formula, symmetry, theory, result
HfN₄Ti₃, Cmmm, r2SCAN meta-GGA, calculated density 7.756 g/cm3; ⟨dNN⟩ 2.133 Å; a-axis length 6.128 Å; cell parameter along the b axis 12.24 Å; c lattice constant 4.318 Å; average distance d_avg from Hf to the 6 nearest atoms 2.170 Å
STe₃Zn₄, P4̄3m, GGA-PBEsol, calculated density 5.487 g/cm3; ⟨dNN⟩ 2.471 Å; a-axis length 5.894 Å; average distance d_avg from Te to the 4 nearest atoms 2.612 Å; average distance d_avg from S to the 4 nearest atoms 2.386 Å
PbSSe₂Sn₃Te, Pmmm, GGA-PBEsol, calculated density 6.722 g/cm3; ⟨dNN⟩ 2.949 Å; a-axis length 4.243 Å; cell parameter along the b axis 6.048 Å; c lattice constant 8.480 Å; average distance d_avg from Pb to the 6 nearest atoms 3.029 Å
Bi3Sb3Se2STe6, Cm, PBE+D3(BJ), calculated density 7.128 g/cm3; ⟨dNN⟩ 2.992 Å; a-axis length 7.322 Å; cell parameter along the b axis 12.69 Å; c lattice constant 10.07 Å; conventional-cell β 104.0 °